DFT results

We ran optB86b-vdW on Heusler MnRh2Si and found that its net magnetization is 1.15 μB per atom.